An ordered monolayer of the silanetriol C12H28O3Si (O-H* + R-Si(OH)3 → O-Si(OH)2R* + H2O, R = dodecyl) on silanol-terminated alpha-quartz SiO2(0001) (9.7 OH nm⁻², all geminal) was studied in BEEF-vdW on rev-vdW-DF2 geometries (remark: not checked against measurements; the silanes aren't cross-linked; a small difference, which magnifies errors; at one density or more, includes a rearrangement of the surface), where its reaction energy per added molecule (on going from 3.25 to 4.87 per nm², negative if favourable) equals -0.5 eV.
An ordered monolayer of the thiol C6H6S (R-SH → RS* + ½ H2, R = phenyl) on (100) face of bare copper was studied in BEEF-vdW on rev-vdW-DF2 geometries (remark: not checked against measurements; without the metal adatoms that real thiolates bind; a small difference, which magnifies errors), where its reaction energy per added molecule (on going from 3.94 to 4.51 per nm², negative if favourable) equals -0.6 eV and its reaction energy per added molecule (on going from 4.51 to 5.26 per nm², negative if favourable) equals 0.1 eV.
Within BEEF-vdW on rev-vdW-DF2 geometries, an ordered monolayer of the thiol C12H10S (R-SH → RS* + H*, R = biphenyl-4-yl, H* on a surface anion) on bare m-HfO2(-111) surface (remark: not checked against measurements; a small difference, which magnifies errors; at one density or more, protons moved, so the layer isn't quite the equation's product) is found to have a reaction energy per added molecule (on going from 2.29 to 4.58 per nm², negative if favourable) of -0.2 eV.
Within rev-vdW-DF2//r2SCAN+rVV10, an inhibitor layer of 1-octanethiol (bound by OctSH → C8H17S* + ½ H2) on bare Ru(0001) (1.57 nm² cell) (remark: r2SCAN+rVV10 missed its lab check on layers' densities and losses) is found to have a reaction energy per added molecule (from 0 to 0.6 per nm²) of -3.05 eV, a reaction energy per added molecule (from 0.6 to 1.3 per nm²) of -3.06 eV, a reaction energy per added molecule (from 1.3 to 1.9 per nm²) of -2.69 eV, a reaction energy per added molecule (from 1.9 to 2.5 per nm²) of -1.98 eV, a reaction energy per added molecule (from 2.5 to 3.2 per nm²) of -2.64 eV and a reaction energy per added molecule (from 3.2 to 3.8 per nm²) of -2.60 eV.
Within BEEF-vdW on rev-vdW-DF2 geometries, an ordered monolayer of the alkyne C6H10 (R-C≡CH → RCC* + ½ H2, R = butyl) on clean TiN(100) surface (remark: not checked against measurements; a small difference, which magnifies errors) is found to have a reaction energy per added molecule (on going from 3.20 to 3.74 per nm², negative if favourable) of 0.6 eV and a reaction energy per added molecule (on going from 3.74 to 4.48 per nm², negative if favourable) of -0.9 eV.
An ordered monolayer of the amine C12H27N (R-NH2 → RNH2*, R = dodecyl) on clean Cu2O(111) surface was studied in r2SCAN+rVV10 on rev-vdW-DF2 geometries (remark: not checked against measurements; a non-stoichiometric surface may be more stable; a small difference, which magnifies errors; at one density or more, not every molecule is bonded to the surface; at one density or more, includes a rearrangement of the surface), where its reaction energy per added molecule (on going from 3.23 to 4.84 per nm², negative if favourable) equals -1.7 eV.
An ordered monolayer of the amine C6H7N (R-NH2 → RNH2*, R = phenyl) on (0001) face of bare cobalt was studied in BEEF-vdW on rev-vdW-DF2 geometries (remark: not checked against measurements; a small difference, which magnifies errors), where its reaction energy per added molecule (on going from 3.17 to 3.81 per nm², negative if favourable) equals -0.2 eV and its reaction energy per added molecule (on going from 3.81 to 4.76 per nm², negative if favourable) equals 1.0 eV.
Within optB88-vdW//r2SCAN+rVV10, an inhibitor layer of methoxytrimethylsilane (bound by SiMe3(OMe) → SiC4H11O* + ½ H2) on bare W(110) (1.48 nm² cell) (remark: r2SCAN+rVV10 missed its lab check on layers' densities and losses) is found to have a reaction energy per added molecule (from 0 to 0.7 per nm²) of -1.07 eV and a reaction energy per added molecule (from 0.7 to 1.3 per nm²) of -1.05 eV.
Within BEEF-vdW on rev-vdW-DF2 geometries, an ordered monolayer of the thiol C8H18S (R-SH → RS* + H*, R = octyl, H* on a surface anion) on bare rutile TiO2(110) (remark: not checked against measurements; sensitive to the slab's thickness; a small difference, which magnifies errors; at one density or more, protons moved, so the layer isn't quite the equation's product) is found to have a reaction energy per added molecule (on going from 2.61 to 3.49 per nm², negative if favourable) of -0.8 eV.
An ordered monolayer of the thiol C6HF5S (R-SH → RS* + H*, R = pentafluorophenyl, H* on a surface anion) on pristine (0001) face of the α polymorph of Al2O3 was studied in rev-vdW-DF2 (remark: not checked against measurements; a small difference, which magnifies errors), where its reaction energy per added molecule (on going from 2.56 to 3.41 per nm², negative if favourable) equals -1.4 eV.
Within optB88-vdW on rev-vdW-DF2 geometries, an ordered monolayer of the thiol C12H26S (R-SH → RS* + ½ H2, R = dodecyl) on bare Au(111) (remark: not checked against measurements; without the metal adatoms that real thiolates bind; without the herringbone reconstruction; a small difference, which magnifies errors) is found to have a reaction energy per added molecule (on going from 3.92 to 4.58 per nm², negative if favourable) of -2.2 eV and a reaction energy per added molecule (on going from 4.58 to 5.49 per nm², negative if favourable) of -1.0 eV.
Within rev-vdW-DF2, an ordered monolayer of the carboxylic acid C19H38O2 (R-COOH → RCOO* + H*, R = octadecyl, H* on a surface anion) on bare m-ZrO2(-111) surface (remark: not checked against measurements; a small difference, which magnifies errors) is found to have a reaction energy per added molecule (on going from 2.25 to 4.51 per nm², negative if favourable) of -3.0 eV.